First-principles data

formula	symmetry	system	functional	result
monoclinic BaAl₂ZrO₆	No. 14	(001) biaxial strain, ε = +2.4%	r2SCAN	longest distance from Zr to its first shell of neighbours 2.309 Å; strain normal to the (001) plane -2.421 %
orthorhombic Zr₃AlN	No. 63	uniaxial strain ε = -1.5% along [001]	r2SCAN	longest distance from Zr to its first shell of neighbours 2.280 Å; mean transverse strain 0.407 %
monoclinic Zr₂NiS₄	No. 8	uniaxial strain ε = -4.5% along [010]	r2SCAN	longest distance from Zr to its first shell of neighbours 3.022 Å; mean transverse strain 1.098 %
monoclinic Mg₂HfZrN₄	No. 10	(001) biaxial strain, ε = +1%	HSE06	longest distance from Zr to its first shell of neighbours 2.218 Å; strain normal to the (001) plane -0.328 %